Simulation summary

[ωB97X-D3(BJ)] gaseous Ta(SH)⁺, quartet, cation of: (sulfanyl)tantalum: ω_1 (harmonic, 3 modes in ascending order) = 440 cm^-1, ω_2 (harmonic, 3 modes in ascending order) = 507 cm^-1, ω_3 (harmonic, 3 modes in ascending order) = 2641 cm^-1
[optB88-vdW//r²SCAN+rVV10] amorphous HfO2 surface bearing 6.7 OH groups per nm², reaction O-H* + HfCp(NMe2)3 → O-Hf(C5H5)(NMe2)2* + HNMe2 (HfCp(NMe2)3 = (cyclopentadienyl)tris(dimethylamido)hafnium) at a full inhibitor layer of butylamine (bound by BuNH2 + OH* → C4H10N* + H2O; 4.2 per nm²), less one molecule per cell,, 1.19 nm² supercell (remark: not checked against measurements; a surface atom is drawn up, over an unknown barrier; one patch of a glass that a learned potential made): reaction energy with the products still adsorbed, referenced to the separated reactants = -0.47 eV
[PBE0-D3(BJ)/SMD//B3LYP-D4 with no outer waters] reaction [BiF(H2O)7]²⁺ + F⁻ ⇌ [BiF2(H2O)5]⁺ + 2 H2O in aqueous solution (remark: the same calculation in ωB97M-V/SMD missed its lab check; the method's mean absolute error on like measurements is 8.8 log units): log10 K_assoc at T = 25 °C = 19.7
[r²SCAN+rVV10] α-quartz SiO2(10-10) with 7.6 vicinal silanols per nm², etch step (*O)3Si(OH) + HF(g) → (*O)3SiF + H2O(g) (HF replacing OH), 1.31 nm² surface cell (remark: this method missed its lab check on barriers): ΔE‡ relative to the adsorbed reactants = 1.21 eV, transition state energy ETS referenced to the free reactants = 0.52 eV, reverse barrier height measured from the adsorbed product state = 1.35 eV
[HSE06 hybrid DFT] hydrogen interstitial near the heterointerface of an amorphous Al2O3 film on amorphous InGaZn4O7, distance to interface 1 = 4.0 Å, in a-Al2O3, CN(O) = 1 at q = +1, CN(Al) = 2 at q = -1 (remark: one site in one model; shallow levels aren't counted): stable charge state q for any EF in the a-InGaZn4O7 gap = 1 e
[HSE06 on r²SCAN geometries] InGaZnO4 (amorphous, low density, 5.24 g/cm³), O atom (bonded to 1 In, 1 Ga and 1 Zn; 2.37 Å from the defect) at interstitial H (charge -1; as a hydroxyl; nearest metals Zn at 2.4 Å, Ga at 2.6 Å, In at 2.6 Å, In at 2.7 Å and Ga at 2.9 Å) (remark: such values missed their lab check; a learned potential made the glass; metals trap two of the electrons, and in HSE06 such forms are almost never as stable as charge +1): nuclear quadrupole coupling constant C_Q of ¹⁷O = 5.20 MHz
[optB88-vdW//rev-vdW-DF2] cyclo[C(O)CH2CHCHCHCHCH2CH]_ads → cyclo[C(O)CH2CHCHCHCHCHCH]_ads + H_ads at the copper (111) surface (remark: the same calculation in rev-vdW-DF2 missed its lab check): activation energy from the adsorbed reactant = 0.97 eV
[rev-vdW-DF2] stepped Ir(211) with one Ir atom at a depth of 2.2 Å replaced by Pt (remark: this method missed its lab check on pure metals): formation energy of substitutional Pt on the Ir site (referenced to the elemental solids) = 0.19 eV, segregation energy E_seg with respect to the same type of site at a depth of 4.6 Å (negative if this site is favoured) = -0.07 eV
[LAK + Boltzmann transport with a constant mean free path] LiCu2Sn [P63/mmc, No. 194], cell and coordinates from the r²SCAN meta-GGA (remark: the same calculation in r2SCAN missed its lab check): weak-field ordinary Hall coefficient at 295 K with the magnetic field along the a axis = 2.07 ×10⁻¹⁰ m³/C, weak-field ordinary Hall constant at 295 K for a c-axis field (positive if hole-like) = 3.35 ×10⁻¹⁰ m³/C, 295 K ordinary Hall coeff. (low field, avg. over directions, − for electrons, + for holes) = 2.49 ×10⁻¹⁰ m³/C
[PBEsol on r²SCAN geometries] Ta [Im-3m, No. 229], sodium diffusing by the vacancy mechanism, occupying the Ta lattice site, associated with a missing Ta atom (remark: the same calculation in r2SCAN missed its lab check on differences between solutes): intrinsic diffusion activation energy (equilibrium vacancies) = 3.54 eV, activation energy of diffusion at a fixed vacancy concentration = 0.26 eV
[RPBE//rev-vdW-DF2] SiHCH3 adsorbed on Si-terminated tetragonal MoSi2(112) (remark: the same calculation in rev-vdW-DF2 missed its lab check): ΔEf (vs. CH4(g), SiH4(g), H2(g)) = 0.17 eV
[rev-vdW-DF2//r²SCAN+rVV10] F-terminated Si(100)-(2×1), one F per dimer atom, etch step (*Ge)(*Si)(*SiF)SiF + HF(g) → (*Ge)(*Si)SiF2 + *SiHF (HF breaking the Si-Si dimer bond; Ge in place of one of the site's Si neighbours), 1.18 nm² surface cell (remark: not checked against measurements): E_ads before reaction (negative = bound) = -0.33 eV, ΔE_rxn (separated reactants → product) = -1.47 eV
[r²SCAN with semicore states] amorphous In-Ga-Zn oxide (In:Ga:Zn = 3:1:1), Ga atom (bonded to 5 O at 1.86 to 2.13 Å), defect-free, quenched sample 1 (remark: such values missed their lab check; a learned potential made the glass): quadrupole interaction constant C_Q of the ⁷¹Ga nucleus = 12.7 MHz
[LAK on r²SCAN geometries] amorphous ternary oxide containing indium and gallium in a mole ratio of 3 to 1, O atom (bonded to 2 In and 1 Ga; to 3 In and 1 Ga without the defect; 2.74 Å from the defect) at an O vacancy holding one H (charge +1; as H on metal; the missing O was bonded to 3 In and 1 Ga; nearest metals Ga at 1.7 Å, In at 2.2 Å, In at 2.5 Å, Ga at 3.3 Å and In at 3.4 Å) (remark: such values missed their lab check; a learned potential made the glass): nuclear quadrupole coupling constant C_Q of ¹⁷O = 4.08 MHz
[rev-vdW-DF2//r²SCAN+rVV10] bare Co(0001), reaction Ru(EtCp)2 → Ru(EtCp)* + EtCp* (Ru(EtCp)2 = bis(ethylcyclopentadienyl)ruthenium) at a full inhibitor layer of butanethiol (bound by BuSH → C4H9S* + ½ H2; 6.1 per nm²), 1.47 nm² cell (remark: not checked against measurements; a surface atom is drawn up, over an unknown barrier; the top may be a constrained point on the way into the layer): ΔETS (vs. separated reactants) = 4.55 eV, transition-state energy difference between the inhibited and uninhibited surfaces (inhibited − uninhibited, each at its best site) = 4.93 eV
[B3LYP-D4/C-PCM with no outer waters] aqueous [Cu(C6H6O7)(H2O)3], octahedral, doublet, ligand bound by 1 alcohol OH and 2 carboxyl O, protonated at carboxyl O and coordinated alcohol O; ligand, in any protonation state: citrate: highest ν_harm = 3842 cm^-1
[ωB97M-V/SMD//B3LYP-D4] hydrolytic Si–O bond scission by water alone in aqueous Si(OH)3-OZr(OH)3 (a molecular model of zirconium silicate), associative reaction in pure water with 3 more waters included explicitly (remark: this method missed its lab check; the metal has fewer neighbors than in many solids, so may react far more easily than its film; the metal may hold too few waters; forms with a further bridge, which can be much lower, were left out): electronic part (gas phase) of the Gibbs activation barrier at 25 °C = 87.5 kJ/mol, continuum solvation contribution to ΔG‡ at 25 °C = -15.2 kJ/mol, contribution of the zero-point energy change to the free energy of activation at 25 °C = -1.8 kJ/mol, thermal contribution to the activation enthalpy (excluding zero-point energy) at 25 °C = -6.0 kJ/mol, -TΔS term in the Gibbs free energy barrier at 25 °C = 13.2 kJ/mol
[HSE06 on r²SCAN+rVV10 geometries] anatase TiO2 with 4 Sc for Ti and 4 Ta for Ti in 8 formula units, lowest arrangement found, stress-free (remark: the same calculation in r2SCAN+rVV10 missed its lab check; these methods wrongly put other TiO2 phases below rutile): relative energy (rutile = 0) = -57.6 meV per formula unit
[r²SCAN-D4//PBE0-D3(BJ)] gas-phase reaction Sn(tBu)(NMe2)3 + H2O → Sn(tBu)(NMe2)2(OH) + HNMe2 (remark: not checked against measurements; the reactants first form a complex; the barrier from the reactants' complex may be much higher): one-step barrier height in enthalpy at 298 K with respect to the free reactants = -21.8 kJ/mol
[optB88-vdW//rev-vdW-DF2] surface-bound CHC on the (321) facet of molybdenum, surface cell area 1.11 nm²: average formation energy per adsorbate at a coverage of 9.0 nm⁻², relative to gas-phase CH4 and H2 = 1.97 eV, average formation energy per adsorbate at a coverage of 10.8 nm⁻², relative to gas-phase CH4 and H2 = 2.34 eV
[DFT (PBEsol)] W [Im-3m], In migration by the vacancy mechanism, path: the lowest for long-range travel, on W's site, paired with a vacancy of W (remark: this method missed its lab check): lowest eigenvalue of the saddle-point elastic dipole tensor relative to the orientation-averaged ground state (positive for lattice expansion) = -3.8 eV, middle principal value of the elastic dipole difference between the transition state and the orientational average of the ground state, positive for expansion = 1.6 eV, ΔP_max, largest principal elastic dipole of the transition state after subtracting the orientation-averaged ground-state dipole (positive for dilatation of the crystal) = 6.4 eV
[LAK on r²SCAN geometries] amorphous InGaZnO_x (In/Ga/Zn molar ratio 5/1/6), O atom (bonded to 4 Zn; 3.18 Å from the defect) at an O vacancy (charge 0; the missing O was bonded to 2 In and 2 Zn; nearest metals Zn at 1.7 Å, In at 1.8 Å, In at 2.0 Å, Zn at 2.4 Å and Zn at 3.1 Å) (remark: such values missed their lab check; a learned potential made the glass): nuclear quadrupole coupling constant C_Q of ¹⁷O = -1.99 MHz
[r²SCAN with HSE06 band edges] α-Al2O3 [R-3c], interstitial W (remark: a lower state may be missing; spin-orbit coupling matters here, and is left out; less sure for a partly filled d or f shell; an unsure finite-size correction; the host's gap may be too narrow; the guest may have taken a host atom's site): E(3+/2+) - E_VBM = 4.60 eV, E_CBM - E(3+/2+) = 3.51 eV
[a collision-limit estimate on r²SCAN-D4//PBE0-D3(BJ)] gas-phase reaction Mo(CO)5(N2) → Mo(CO)5 + N2 (remark: not checked against measurements): log10 of an upper bound on the high-pressure rate constant in s⁻¹ at 200 °C = 7.5, log10 of an upper bound on the high-pressure rate constant in s⁻¹ at 300 °C = 9.2, log10 of an upper bound on the high-pressure rate constant in s⁻¹ at 400 °C = 10.5
[HISS] substitutional chlorine impurity (Cl_O) in an amorphous oxide of In and Ga in the atomic ratio 1:2, Fermi level at the CB minimum, reservoirs ½Cl2 and ½O2 (remark: a learned potential made the glass; not checked against measurements): formation energy standard deviation among defect sites, charge +1 = 0.79 eV
[DD-RSH-CAM] h-BN [P63/mmc, No. 194], arsenic interstitial (remark: a lower state may be missing; this method missed its lab check): E(3+/2+) - E_VBM = 0.85 eV, E_CBM - E(3+/2+) = 5.88 eV, E(2+/+) - E_VBM = 1.38 eV, E_CBM - E(2+/+) = 5.35 eV, E(+/0) - E_VBM = 2.89 eV, E_CBM - E(+/0) = 3.84 eV
[r²SCAN+rVV10] Si0.5Ge0.5(100)-(2×1), with one Cl on each dimer atom, after replacing 4.9 Cl per nm² by F, removal of one surface atom as SiF4(g), 1.23 nm² cell (remark: not checked against measurements; a rebuilt layer, which a real surface needn't reach; an upper bound; one random arrangement of the alloy): removal energy at the easiest site found, with any ligands taken from the surface = 1.68 eV
[HISS] Hf-on-In substitutional defect near the amorphous HfO2/amorphous In2O3 heterointerface, within non-crystalline In2O3, 3.0 Å from interface no. 1 (remark: one site in one model; includes a wider rearrangement of the stack; the same calculation in HSE06 missed its lab check): thermodynamic charge-state transition energy (+3/+1) measured from the valence band top of amorphous In2O3 = 1.56 eV
[harmonic transition-state theory on RPBE//rev-vdW-DF2] cyclo[CH2CH2CH2CH2CH]* → cyclo[CH2CH2CH2CHCH]* + H* on Al/Ni-terminated NiAl(110): decadic logarithm of the forward rate coefficient in s⁻¹ at 200 °C = 7.2, decadic logarithm of the forward rate coefficient in s⁻¹ at 300 °C = 8.1, decadic logarithm of the forward rate coefficient in s⁻¹ at 400 °C = 8.9, log10 of the reverse reaction rate per site in s⁻¹ at unit coverages and 300 °C = 4.7
[ωB97M-V//ωB97X-D3(BJ)] gas-phase ligand exchange BCl3 + Al(N(CH3)2)3 → BCl2N(CH3)2 + Al(N(CH3)2)2Cl: Eckart tunnelling correction κ for the highest-energy TS at 100 °C = 1, Eckart tunnelling correction κ for the highest-energy TS at 200 °C = 1, Eckart tunnelling correction κ for the highest-energy TS at 300 °C = 1, Eckart tunnelling correction κ for the highest-energy TS at 400 °C = 1
[r²SCAN+rVV10] ZnMe2 adsorbed on Ru(0001), with a full layer of H in fcc hollows, coverage 0.99 × 10¹⁴ cm⁻², molecular state: net Bader charge of the adsorbate = -0.01 e, Δφ upon adsorption = -0.03 eV
[RPBE] ScNi2In [Fm-3m]: a = 6.349 Å